Calculated properties

[SCAN] Sr2RuSnO6 (space group P4/mmm), at 8 GPa (remark: not the ground state; doubtful): net magnetic moment μ = 0.20 μB per atom
[PBE] trigonal Cr3Mo3CN5 (space group P3m1, #156): net magnetic moment μ = 0.59 μB per atom